crystal	system	functional	remark	result
amorphous oxide with a metal composition of In:Ga:Zn = 1:2:1	O atom (neighbours Ga at 1.86 Å (which has 5 O), In at 2.08 Å (5 O), In at 2.08 Å (5 O)), defect-free, quenched sample 2	r2SCAN ΔSCF	not checked against measurements; a learned potential made the glass	core-level O 1s binding-energy shift (relative to its element's mean in the defect-free film) -0.39 eV
monoclinic hafnium dioxide	pair made of a vacancy on the O sublattice and the H interstitial, charge -1, on the O site with 4 Hf at 2.14 to 2.25 Å, atom: O with 4 Hf at 2.09 to 2.28 Å, 2.2 Å from the defect	HSE06 ΔSCF on r2SCAN geometries	such values missed their lab check	core-level O 1s binding-energy shift (relative to the same site in the perfect crystal) -0.55 eV; core-level O 1s binding-energy shift (relative to the mean over O's sites in the perfect crystal) -0.29 eV
amorphous InGaZnO4 of low density (5.24 g/cm³)	O atom (neighbours Ga at 1.84 Å (which has 4 O), Zn at 1.94 Å (4 O), In at 2.08 Å (5 O); 3.29 Å from the defect) at an O vacancy (charge 0; the missing O was bonded to 1 In, 1 Ga and 1 Zn; nearest metals Zn at 1.6 Å, Ga at 1.8 Å, In at 2.5 Å, Zn at 2.6 Å and In at 3.1 Å)	LAK ΔSCF on r2SCAN geometries	not checked against measurements; a learned potential made the glass	core-level O 1s binding-energy shift (relative to its element's mean in the defect-free film) -0.12 eV
TiN(111)/o-Hf<sub>0.5</sub>Zr<sub>0.5</sub>O<sub>2</sub>/TiN(111) heterostructure with extra O at an areal density of 5.6 nm⁻²	O atom (bonded to 1 Hf at 2.03 Å and 3 Ti at 2.12 to 2.15 Å; 3.1 Å from the defect's centre; 1.2 Å outside the electrode's outer plane that the polarization points towards) at Al on Hf's site (3.1 Å into the orthorhombic Hf0.5Zr0.5O2 from the electrode's outer plane that the polarization points towards) in a stack	r2SCAN ΔSCF	atoms' shifts narrowly missed their lab check; one small model of the interface; the oxide has a head-to-head domain wall; the shift's zero is unsure by a few tenths of an eV	core-level O 1s binding-energy shift (relative to the mean line 3 to 5.5 Å from the metal in the orthorhombic Hf0.5Zr0.5O2 without the defect) -0.35 eV
amorphous oxide with a metal composition of In:Ga:Zn = 3:1:1	O atom (neighbours Ga at 1.82 Å (which has 4 O), In at 2.07 Å (5 O), In at 2.09 Å (6 O)), defect-free, quenched sample 4	HSE06 ΔSCF on r2SCAN geometries	not checked against measurements; a learned potential made the glass	core-level O 1s binding-energy shift (relative to its element's mean in the defect-free film) 0.23 eV
bare Ge(100) p(2×2) surface with tilted dimers	O atom (bonded to C, and to Ge of the surface; accepting an H bond from O) of intact adsorbed acetylacetone (enol), coverage 0.78 per nm²	r2SCAN ΔSCF on r2SCAN+rVV10 geometries	not checked against measurements	core-level O 1s binding-energy shift (relative to O bonded to C in gaseous Hacac) -1.21 eV; initial-state part of the O 1s shift (relative to O bonded to C in gaseous Hacac) 0.98 eV; final-state (screening) part of the O 1s shift (relative to O bonded to C in gaseous Hacac) -2.19 eV
Al-doped HfO2/SiO2 on Si(001)	O atom (bonded to 2 Si at 1.64 to 1.65 Å with an angle of 144°; 1.6 Å from the defect's centre; at the Si/SiO2 interface at the channel's lower face) at a Si dangling bond (backed by two Si and one O) (charge 0; spin moment 1 μB; 0.5 Å into the Si from the Si/SiO2 interface at the channel's lower face) in a stack	r2SCAN ΔSCF on HSE06 geometries	atoms' shifts narrowly missed their lab check; one small model of the interface; the mean of any spin-split line	core-level O 1s binding-energy shift (relative to the mean line inside the amorphous SiO2 on the channel's upper face without the defect) -1.00 eV
Si<sub>4</sub>O<sub>5</sub>N<sub>2</sub>/Si(001) stack	O atom (bonded to 2 Si at 1.62 to 1.63 Å with an angle of 125°; 5.4 Å into the amorphous Si4O5N2 from the interface) in a stack	r2SCAN ΔSCF on HSE06 geometries	atoms' shifts narrowly missed their lab check; one small model of the interface	core-level O 1s binding-energy shift (relative to the mean line inside the amorphous Si4O5N2) -0.09 eV
pristine rhodium (111) substrate	O atom (in CO; bonded to C) of the adsorbed product of the step CoCp(CO)2 → Co(C5H5)(CO)* + CO*, coverage 1.01 per nm²	r2SCAN ΔSCF on r2SCAN+rVV10 geometries	not checked against measurements; the product may have lower forms	core-level O 1s binding-energy shift (relative to O bonded to C in gaseous CoCp(CO)2, after adding the adsorbate-free surface's work function) -3.48 eV; initial-state part of the O 1s shift (relative to O bonded to C in gaseous CoCp(CO)2, after adding the adsorbate-free surface's work function) -0.33 eV; final-state (screening) part of the O 1s shift (relative to O bonded to C in gaseous CoCp(CO)2, after adding the adsorbate-free surface's work function) -3.15 eV
amorphous In-Zn oxide (In:Zn = 1:1)	O atom (of a hydroxyl; neighbours In at 2.25 Å (which has 5 O), In at 2.31 Å (5 O), In at 2.50 Å (5 O); H at 0.973 Å; 0.97 Å from the defect) at interstitial H (charge -1; as a hydroxyl; nearest metals In at 2.6 Å, Zn at 2.6 Å, In at 2.6 Å, Zn at 2.7 Å and In at 2.9 Å)	HSE06 ΔSCF on r2SCAN geometries	a learned potential made the glass; it may ionize in a larger cell; metals trap two of the electrons, and in HSE06 such forms are almost never as stable as charge +1; without the cell's charged background, about 0.2 eV higher per unit of positive charge	core-level O 1s binding-energy shift (relative to its element's mean in the defect-free film) 1.03 eV
amorphous oxide with a metal composition of In:Ga:Zn = 4:1:1	O atom (neighbours Ga at 1.94 Å (which has 4 O), Ga at 1.98 Å (3 O), In at 2.23 Å (6 O), In at 2.41 Å (5 O); 1.71 Å from the defect) at an O vacancy (charge 0; the missing O was bonded to 1 In and 2 Ga; nearest metals Ga at 1.4 Å, In at 1.9 Å, Ga at 2.0 Å, In at 3.5 Å and In at 3.6 Å)	r2SCAN ΔSCF	not checked against measurements; a learned potential made the glass	core-level O 1s binding-energy shift (relative to its element's mean in the defect-free film) 0.82 eV
amorphous oxide with a metal composition of In:Ga:Zn = 1:1:2	O atom (neighbours Ga at 1.89 Å (which has 4 O), Zn at 1.98 Å (4 O), In at 2.03 Å (4 O)), defect-free, quenched sample 4	LAK ΔSCF on r2SCAN geometries	not checked against measurements; a learned potential made the glass	core-level O 1s binding-energy shift (relative to its element's mean in the defect-free film) 0.27 eV